Sc₅InN₆ (space group P4/mmm, tetragonal) (-3% (001) biaxial strain, out-of-plane dimension fixed) was studied in DFT (PBEsol), where its strain energy equals 36.77 meV per atom and its half-trace of the in-plane stress tensor (compression negative) equals -18.62 GPa.

Ba₄Zr₃S₁₀ (space group I4/mmm, tetragonal) (+3% [110] uniaxial strain, lateral dimensions fixed) was studied in r2SCAN meta-GGA, where its strain energy equals 8.127 meV per atom and its longitudinal stress in uniaxial tension (+) or compression (−) equals 3.178 GPa.

Within MACE-MPA-0+D3(BJ) (machine-learned potential), O1-nickel dioxide (space group P-3m1, trigonal) (under +1.12% shear between [11-20] and [1-100]) is found to have a strain energy of 0.234 meV per atom and a stress in shear of 0.621 GPa.

Ni4AgSe8 (space group F-43m) (+2.4% uniaxial strain along [111], other dimensions held) was studied in PET-OMAD-S (machine-learned potential), where its strain energy equals 3.245 meV per atom and its longitudinal stress in uniaxial tension (+) or compression (−) equals 2.169 GPa.

Within SevenNet-l3i5 (machine-learned potential), MnCo₇ (space group Fm-3m, cubic) (+2% biaxial strain parallel to (001)) is found to have a strain energy of 3.544 meV per atom and a half-trace of the in-plane stress tensor (compression negative) of 2.525 GPa.

La₃Cu₃Bi₄ (space group I-43d, cubic) (+2% [110] uniaxial strain, lateral dimensions fixed) was studied in r2SCAN meta-GGA, where its strain energy equals 3.551 meV per atom and its longitudinal stress in uniaxial tension (+) or compression (−) equals 2.312 GPa.

Within r2SCAN meta-GGA, Nb₅V₂ (space group I4/mmm, tetragonal) (-1.2% biaxial strain parallel to (001)) is found to have a strain energy of 4.223 meV per atom and a half-trace of the in-plane stress tensor (compression negative) of -3.260 GPa.

ordered SnS₀.₂Se₀.₆Te₀.₂ (space group I4mm, tetragonal) (uniaxially strained by -1% along [001]) was studied in HSE06 hybrid DFT, where its strain energy equals 0.714 meV per atom and its longitudinal stress in uniaxial tension (+) or compression (−) equals -0.820 GPa.

Within PET-OMat-S (machine-learned potential), Tl₃GaAlSb₅ (space group Imm2, orthorhombic) (-0.8% biaxial strain parallel to (010)) is found to have a strain energy of 1.024 meV per atom and a half-trace of the in-plane stress tensor (compression negative) of -0.571 GPa.

Within GFN1-xTB (tight binding), anti-rutile dititanium nitride (uniaxially strained by -1.5% along [001]) is found to have a strain energy of 1.749 meV per atom and a longitudinal stress in uniaxial tension (+) or compression (−) of -3.365 GPa.

Within DFT (PBEsol), ordered Mg₀.₅Hg₀.₅PbAs₂ (space group I-4, tetragonal) (+1% biaxial strain parallel to (001)) is found to have a strain energy of 0.922 meV per atom and a half-trace of the in-plane stress tensor (compression negative) of 0.516 GPa.

Within MS-PBEl, hexagonal-diamond germanium (+4.5% (11-20) biaxial strain, out-of-plane dimension fixed) (remark: doubtful: the result may have an error that comes from the set-up or the analysis) is found to have a strain energy of 49.65 meV per atom.

Ti3PtS8 (space group R-3m) (+4.5% biaxial strain in the (0001) plane, other dimensions held) was studied in r²SCAN+D3(BJ), where its strain energy equals 35.45 meV per atom and its half-trace of the in-plane stress tensor (compression negative) equals 6.176 GPa.

Cr₃FeCo₄ (space group I4/mmm, tetragonal) (+1.5% biaxial strain parallel to (001)) was studied in MEAM (force field) (remark: doubtful: it relaxed to a cell whose proportions differ from the given one's by over 8%), where its strain energy equals 1.074 meV per atom and its half-trace of the in-plane stress tensor (compression negative) equals 0.821 GPa.

Pd₆Se (space group R-3m, rhombohedral) (uniaxially strained by +1% along [1-100]) was studied in PET-OMat-S (machine-learned potential), where its strain energy equals 0.024 meV per atom and its longitudinal stress in uniaxial tension (+) or compression (−) equals 0.035 GPa.

La₃FeAl₂O₉ (space group Cmmm, orthorhombic) (+1.6% [010] uniaxial strain, lateral dimensions fixed) was studied in DFT (PBEsol) (remark: doubtful), where its strain energy equals 3.109 meV per atom and its longitudinal stress in uniaxial tension (+) or compression (−) equals 5.689 GPa.